Within r²SCAN+rVV10, RuO₄ on Si(111) terminated by one H atom per surface Si atom (molecularly adsorbed at 0.87 per nm²) (remark: at best metastable, as a reacted form is lower in r2SCAN+rVV10; a bond of the surface opens) is found to have a ΔE_vac on adsorption of 0.46 eV.